Calculated properties

crystal	space group	case	theory	remark	result	experiment
HfCdN2	I41/amd	-	DFT-LDA	-	electron effective mass m* 0.23 m0	-
Ca2BaP2	P-3m1	-	PET-OMAD-S (machine-learned potential)	-	incompressibility 40 GPa	-
MnS2	R-3m	+1.2% biaxial strain in the (0001) plane	r2SCAN+rVV10	-	unit-cell parameter a 3.391 Å; c lattice constant 18.49 Å; theoretical density 3.222 g/cm³; average distance from each atom to its closest neighbor 2.347 Å; minimum distance from S to its nearest neighbors 2.347 Å; longest S bond length in the first coordination shell 2.347 Å	unstrained MnS2 (hauerite (pyrite type), Pa-3): density = 3.463 g/cm³ (natural mineral, specific gravity)
Rb4HI3	Cmmm	-	r2SCAN meta-GGA	-	formation energy -1.41 eV per atom	-
AgBaGe	P4/nmm	-	r2SCAN meta-GGA	-	ρph(300 K) in the ab plane 48.47 μΩ-cm; c-axis electron-phonon resistivity at 300 K 781.9 μΩ-cm; EPC constant λ 0.583; electronic MFP λe (T = 300 K) 3.299 nm	-
TiZrSe3Te	P3m1	-	r2SCAN+rVV10	without LO-TO splitting	top zone-centre optical mode 291 cm^-1	-
Na2LiFe3O6	C2/m	-	MACE-MPA-0 (machine-learned potential)	-	elastic Debye temperature θD 611.3 K	-
Pd7Co	Fm-3m	-	MACE-MPA-0 (machine-learned potential)	-	polycrystalline longitudinal elastic wave velocity vl 4.562 km s⁻¹; transverse acoustic velocity vT in polycrystalline form 2.305 km s⁻¹; elastic Debye temperature θD 311.6 K	-
Rb2CaBrClI2	Immm	-	HSE06 hybrid DFT	-	formation energy -2.02 eV per atom	-
corundum-type V2O3	R-3c	+0.8% uniaxial strain along [0001]	SevenNet-0 (machine-learned potential)	without LO-TO splitting	top zone-centre optical mode 605 cm^-1	-
LuMo2Si2	I4/mmm	-	PET-OMat-S (machine-learned potential)	-	lowest zone-centre optic mode frequency (negative when imaginary) 86.92 cm^-1	-
SnSi4C2Ge3	Imm2	-	HISS	-	density of electronic states g(E) within roughly 0.2 eV on either side of the Fermi level 0.086 states/eV per atom	-
AuAgCl6	R-3	-1% biaxial strain in the (0001) plane	HSE06 hybrid DFT	-	calculated band gap 1.57 eV	-
ZrAgAu4	F-43m	-	r2SCAN meta-GGA	-	atomic volume 18.7 Å3/atom	-
Sb2SiO5	Cmc21	-	HSE06 hybrid DFT	doubtful: it relaxed to a cell whose proportions differ from the given one's by over 8%; without LO-TO splitting	top zone-centre optical mode 1040 cm^-1	-
ordered Sn0.5Ge0.5S	Pm	-	PBEsol on HSE06 bands+SOC	-	directionally averaged electron mobility at 300 K 156.6 cm2/V·s; μh (300 K, directional average) 167.2 cm2/V·s	-